Computed values

Calculations on amorphous Fe53Co36Nb11 alloy with DFT (r2SCAN) (remark: a learned potential made the glass; some cells are partly ordered) yield an isochoric specific heat capacity from harmonic phonons at 100 K of 0.227 J/g·K, an isochoric specific heat capacity from harmonic phonons at 150 K of 0.305 J/g·K, an isochoric specific heat capacity from harmonic phonons at 200 K of 0.344 J/g·K, an isochoric specific heat capacity from harmonic phonons at 250 K of 0.365 J/g·K, an isochoric specific heat capacity from harmonic phonons at 300 K of 0.377 J/g·K and an isochoric specific heat capacity from harmonic phonons at 400 K of 0.390 J/g·K. With r2SCAN+rVV10, we obtain for amorphous 23.4Al2O3-22.6B2O3-36.5SiO2-17.5ZrO2 (mol%) (remark: a learned potential made the glass) a longitudinal sound velocity of 5.71 km/s and a transverse sound speed cT of 3.28 km/s. With DFT (r2SCAN), we obtain for amorphous W59Mo31B10 (remark: a learned potential made the glass; some cells are partly ordered; this method failed its lab check) a total thermal conductivity κ_tot at 600 K of 11.6 W/m-K. With r2SCAN+rVV10, we obtain for a-Ge38As19Se43 (remark: a learned potential made the glass; this method failed its lab check; its conductivities tend to be low) a κ at 300 K in the Allen-Feldman model of 0.184 W/m-K and a 300 K thermal diffusivity of 0.126 mm²/s. Calculations on amorphous Al65Na35 oxide with r2SCAN+rVV10 (remark: a learned potential made the glass) yield an isochoric specific heat capacity from harmonic phonons at 100 K of 0.326 J/g·K, an isochoric specific heat capacity from harmonic phonons at 150 K of 0.503 J/g·K, an isochoric specific heat capacity from harmonic phonons at 200 K of 0.645 J/g·K, an isochoric specific heat capacity from harmonic phonons at 250 K of 0.759 J/g·K, an isochoric specific heat capacity from harmonic phonons at 300 K of 0.847 J/g·K and an isochoric specific heat capacity from harmonic phonons at 400 K of 0.969 J/g·K. Calculations on a-Si65N35 (mass density 2.270 g cm⁻³) with r2SCAN with HSE06's shift (remark: a learned potential made the glass; this method failed a lab check: refractive index) yield an optical constant n at 633 nm of 2.994. Calculations on a-Si0.71Al0.29O1.719N0.09 with r2SCAN with HSE06's shift (remark: a learned potential made the glass) yield a theoretical band gap energy by the Tauc method of 6.462 eV and an optical constant n at 633 nm of 1.546. Calculations on amorphous B48Si33N19 at 2.093 g/cm³ with r2SCAN+rVV10 (remark: a learned potential made the glass) yield a modulus of elasticity of 139.203 GPa, a mean coordination of 4.088, a mean nearest-neighbour bond distance of 1.892 angstrom, an energy of formation of -0.066 eV/atom and a hydrostatic pressure P of -4.197 GPa.